When an O atom (bonded to 2 In and 1 Ga; 2.23 Å from the defect) at interstitial H (charge +1; as a hydroxyl; nearest metals Ga at 2.4 Å, Ga at 2.7 Å, Zn at 2.7 Å, Ga at 2.8 Å and Ga at 3.2 Å) in non-crystalline InGaZnO<sub>4</sub> is calculated with HSE06 on r2SCAN geometries (remark: such values missed their lab check; a learned potential made the glass; includes a lasting rearrangement of the glass), the C_Q(¹⁷O) is 5.10 MHz.